First-principles data

crystal  system  method  remark  Ga 2p3/2 binding energy (referenced to the vacuum level of the adsorbate-free surface, calibrated to one measured line) [eV]
clean β-Si₃N₄(0001) surface  Ga atom (in C2H5Ga; bonded to C, and to 3 N of the surface) of reacted GaEt3 (split into C2H5Ga (on N) and 2 × C2H5 (on Si)), areal coverage of 0.67 per square nanometer  r2SCAN ΔSCF on r2SCAN+rVV10 geometries  its lab check passed, but had no case like this; the surface is metastable, as it has a lower form; its calibration, in a metal, may not carry over; other products may be lower  1122.96
bare In0.5Ga0.5As(110)  surface Ga atom (bonded to 2 As, and to 2 F of the adsorbate; 0.2 Å below the adsorbate-free surface's top heavy atom) beside reacted ClF3 (split into Cl (on As and In), F (on Ga), F (on In) and F (on Ga and In)), coverage 0.69 per nm²  PBEsol ΔSCF on r2SCAN+rVV10 geometries  its lab check passed, but had no case like this; the alloy is an ordered stand-in; its calibration, in a metal, may not carry over; other products may be lower  1121.62
OH-terminated amorphous InGaZnO₄ (6.9 OH nm⁻²)  surface Ga atom (bonded to 4 O, and to N of the adsorbate; 1.0 Å below the adsorbate-free surface's top heavy atom; one of 2 alike) beside intact adsorbed In(NMe2)3, areal coverage of 0.86 per square nanometer  r2SCAN ΔSCF on r2SCAN+rVV10 geometries  its lab check passed, but had no case like this; one small patch, and a learned potential made the glass; the surface is metastable, as it has a lower form; its calibration, in a metal, may not carry over  1121.97
bare β-Ga2O3(010)  surface Ga atom (bonded to 4 O; 0.7 Å below the adsorbate-free surface's top heavy atom) beside reacted H2 (split into H (on Ga) and H (on O)), coverage 0.73 per nm²  HSE06 ΔSCF on r2SCAN+rVV10 geometries  its lab check passed, but had no case like this; the surface is metastable, as it has a lower form; its calibration, in a metal, may not carry over; other products may be lower  1124.17
clean GaAs(110)  surface Ga atom (bonded to 2 As, and to O of the adsorbate; 0.6 Å below the adsorbate-free surface's top heavy atom) beside adsorbed atomic O, areal coverage of 0.74 per square nanometer  HSE06 ΔSCF on r2SCAN+rVV10 geometries  its lab check passed, but had no case like this; its calibration, in a metal, may not carry over; a bond of the surface opens  1122.16